Simulation summary

Compound  System  Functional  Remark  Smallest-magnitude principal value of the ⁶⁹Ga hyperfine tensor [MHz]  ⁶⁹Ga A-tensor eigenvalue of intermediate magnitude [MHz]  ⁶⁹Ga principal hyperfine coupling constant (largest in magnitude) [MHz]
GaN  Fe-Be pair (Fe_Ga–Be_i), charge +2, spin 5/2, about Cs symmetry, nucleus: Ga with 4 N at 1.93 to 1.95 Å, 3.2 Å from the atom with the most spin  DFT-HSE06  the isotropic part lacks core polarization  5.00  5.73  9.04
monoclinic gallium oxide  technetium at the gallium position, charge +2, spin 1, on the Ga site with 6 O at a mean 2.00 Å, about C1 symmetry, nucleus: Ga with 4 O at 1.81 to 1.93 Å, 3.4 Å from the atom with the most spin  DFT-HSE06  the isotropic part lacks core polarization  22.8  23.0  29.4